Task: estimate the hybrid DFT (HSE06) result for PbThS3 (space group P2_1/m).
Answer: average distance from Pb to its 6 nearest neighbors 2.969 Å